First-principles data

At the PET-OMAD-S (machine-learned potential) level, Al₂W₅ (R3̄m) (remark: without LO-TO splitting) shows a maximum zone-center phonon frequency (no LO-TO splitting) of 324 cm⁻¹.
According to GGA-PBEsol, LaY₄Ag (P4/mmm) has a second-order elastic constant C33 of 50.03 GPa, a second-order elastic constant C44 of 33.71 GPa, an intraband plasma frequency ωp (isotropic average) of 3.259 eV, an ab-plane unscreened plasma frequency of 3.602 eV, an ωp ∥ c of 2.431 eV and a directionally averaged resistivity–mean free path product of 14.52 10⁻¹⁶ Ω m².